## TaGaSeCl4 [C2]
rVV10 results
lowest optical phonon frequency at Γ (imaginary shown as negative): 26.86 cm^-1

## AuBiCa2 [Fm-3m], -2.25% biaxial strain in the (001) plane, other dimensions held
r2SCAN results
lowest optical phonon frequency at Γ (imaginary shown as negative): 39.22 cm^-1

## WCo [Pmma], +1.5% biaxial strain in the (001) plane, other dimensions held
HSE06 results
lowest optical phonon frequency at Γ (imaginary shown as negative): 53.73 cm^-1

## AuCuK2Se2 [C2/m]
PBEsol results
lowest optical phonon frequency at Γ (imaginary shown as negative): 22.95 cm^-1
ε_∞ (isotropic average): 5.543
orientationally averaged refractive index in the long-wavelength limit: 2.354